Formula  Space group  System  Method  Remark  Result
cubic Y$_{2}$O$_{3}$  -  K substitutional on Y (KY), Wyckoff 8a site, 6-fold coordinated by O, mean neighbour distance 2.28 Å  DD-RSH-CAM  -  shortest K–O bond length, q = +2 2.51 Å; K displacement from the ideal lattice site, charge state +2 0.14 Å; shortest K–O bond length, q = +1 2.42 Å; K displacement from the ideal lattice site, charge state +1 0.73 Å; shortest K–O bond length, q = -1 2.55 Å; K displacement from the ideal lattice site, charge state -1 0.06 Å
Aurivillius-phase SrBi$_{2}$Ta$_{2}$O$_{9}$  Cmc2$_{1}$  K substitutional on Bi (KBi)  DD-RSH-CAM  this charge state isn't settled  shortest K–O bond length, q = +4 2.64 Å; K displacement from the ideal lattice site, charge state +4 0.75 Å; shortest K–O bond length, q = +3 2.59 Å; K displacement from the ideal lattice site, charge state +3 1.02 Å; shortest K–O bond length, q = +2 2.64 Å; K displacement from the ideal lattice site, charge state +2 1.20 Å
alpha-quartz SiO2  P3221  interstitial K  DD-RSH-CAM  -  shortest K–O bond length, q = +1 2.43 Å; shortest K–O bond length, q = 0 2.41 Å
Cu2O  Pn-3m  interstitial K  DD-RSH-CAM  the guest may have taken a host atom's site; this charge state isn't settled  shortest K–O bond length, q = +1 2.38 Å
monoclinic HfO$_{2}$  -  K interstitial (K$_{i}$)  r²SCAN  this charge state isn't settled  shortest K–O bond length, q = 0 2.25 Å; shortest K–O bond length, q = -1 2.25 Å
ferroelectric orthorhombic ZrO$_{2}$  -  K interstitial (K$_{i}$)  r²SCAN  this charge state isn't settled  shortest K–O bond length, q = -3 2.35 Å
sapphire (Al$_{2}$O$_{3}$)  -  K interstitial (K$_{i}$)  DD-RSH-CAM  this charge state isn't settled  shortest K–O bond length, q = -1 2.17 Å; shortest K–O bond length, q = -2 2.22 Å
rutile (titanium dioxide)  -  substitutional K impurity at the Ti site  HSE  -  shortest K–O bond length, q = +1 2.31 Å; K displacement from the ideal lattice site, charge state +1 1.20 Å; shortest K–O bond length, q = -1 2.31 Å; K displacement from the ideal lattice site, charge state -1 0.63 Å; shortest K–O bond length, q = -3 2.26 Å; K displacement from the ideal lattice site, charge state -3 0.14 Å
wurtzite ZnO  -  K on Zn's site  r²SCAN  -  shortest K–O bond length, q = 0 2.40 Å; K displacement from the ideal lattice site, charge state 0 0.13 Å